We ran rev-vdW-DF2 on the Mo(HCl)(NH)Cl₄ adsorbate on the mixed molybdenum/nitrogen termination of beta-Mo₂N(001) and found that its N–H bond length in the adsorbate is 1.04 angstrom.